Within self-consistent HSE06 on r²SCAN+rVV10 geometries, a shorted capacitor of polar (Pca21) Hf0.5Zr0.5O2 (001) between Rh(001) electrodes (8 cation planes thick, ordered alloy, fcc Rh strained to fit the film, abrupt single-domain model, polarization counted from cubic fluorite) (remark: the same calculation in HSE06 missed its lab check; the electrode is strained by up to 6.2%; an electrode reconstructed; a hybrid is unreliable in the metal) is found to have a Φn (P pointing away from the interface) of 2.65 eV, a conduction-band offset from the electrode Fermi level (P toward the interface) of 3.34 eV, a φBp at the interface where P points from the electrode into the film of 3.12 eV and a hole Schottky barrier height with polarization pointing toward the interface of 2.42 eV.
a short-circuited Mo(110)/wurtzite Al0.67Sc0.33N(0001)/Mo(110) capacitor (8 cation planes thick, ordered alloy with zigzag chains of the rarer cation, bcc Mo strained to fit the film, single domain, with Y in place of all the outermost cations at its top interface, polarized away from the top interface) was studied in RPBE on r²SCAN+rVV10 geometries (remark: the same calculation in HSE06 missed its lab check; carriers spilled into the film in r2SCAN+rVV10, so barriers and fields reflect a pinned band edge, not the interface), where its Φn (P pointing away from the interface) equals -0.40 eV, its conduction-band offset from the electrode Fermi level (P toward the interface) equals 1.42 eV, its φBp at the interface where P points from the electrode into the film equals 3.45 eV and its hole Schottky barrier height with polarization pointing toward the interface equals 1.63 eV.
an MFM capacitor at V = 0 (film: Pca21 Hf0.5Zr0.5O2 (001), both electrodes: W (110)) (8 cation planes thick, ordered alloy, bcc W strained to fit the film, abrupt single-domain model, polarization counted from cubic fluorite, with Mg in place of all the outermost cations and 1 O removed for each outermost cation at its top interface, polarized toward the top interface) was studied in r²SCAN+rVV10 (remark: the same calculation in HSE06 missed its lab check; the film became distorted at an interface), where its Φn (P pointing away from the interface) equals 1.61 eV, its conduction-band offset from the electrode Fermi level (P toward the interface) equals 2.33 eV, its φBp at the interface where P points from the electrode into the film equals 3.00 eV and its hole Schottky barrier height with polarization pointing toward the interface equals 2.28 eV.
Within TASK on r²SCAN+rVV10 geometries, a polar Pca2_1 Hf0.5Zr0.5O2(001) slab between the Ti faces of two TiN(111) electrodes shorted together (film: 8 cation layers of ordered alloy, electrodes: rock-salt TiN strained to film, model: abrupt and single-domain, P reference: cubic fluorite, top interface: 1/2 H added per outermost cation, P direction: toward top) (remark: the same calculation in HSE06 missed its lab check) is found to have a Φn (P pointing away from the interface) of 1.24 eV, a conduction-band offset from the electrode Fermi level (P toward the interface) of 1.74 eV, a φBp at the interface where P points from the electrode into the film of 4.11 eV and a hole Schottky barrier height with polarization pointing toward the interface of 3.61 eV.